DFT results

With HSE06 (relaxed in HSE06) + transition-state theory with r2SCAN prefactors, we obtain for oxygen vacancy in amorphous In–Ga–Zn–O (In:Ga:Zn = 1:3:2) (168-atom cell, configuration 1) (remark: a learned potential made the glass; not checked against measurements; corrected for the glass's own relaxation) a log10 of the defect's diffusivity in cm²/s (at 100 °C, Fermi level at the conduction band minimum, with trapping at charge 0) of -23.8, a log10 of the defect's diffusivity in cm²/s (at 200 °C, Fermi level at the conduction band minimum, with trapping at charge 0) of -19.1, a log10 of the defect's diffusivity in cm²/s (at 300 °C, Fermi level at the conduction band minimum, with trapping at charge 0) of -16.0 and a log10 of the defect's diffusivity in cm²/s (at 400 °C, Fermi level at the conduction band minimum, with trapping at charge 0) of -13.9.